Computed values

| compound | space group | system | functional | remark | γ_surf [J m⁻²] |
|---|---|---|---|---|---|
| Ti6Si2B | P-62m | (20-21) facet | r2SCAN meta-GGA | - | 2.43 |
| TlHf2C MAX phase | - | (10-12) facet | r2SCAN meta-GGA | - | 2.04 |
| In2Y6N | Fm-3m | (100) facet | r2SCAN meta-GGA | - | 1.02 |
| Co2ZnO4 | Fd-3m | (100) facet, without spin polarization | r2SCAN meta-GGA | may be polar | 2.21 |
| HgRh4Y3 | R-3m | (0001) facet | DFT (PBEsol) | - | 1.56 |
| spinel Fe2MgO4 | - | (310) facet | r2SCAN meta-GGA | - | 1.32 |
| ordered Ga0.875Al0.125As | F-43m | (311) facet | r²SCAN+rVV10 | - | 1.05 |
| SrPd5 | P6/mmm | (10-10) surface | r²SCAN+rVV10 | - | 1.61 |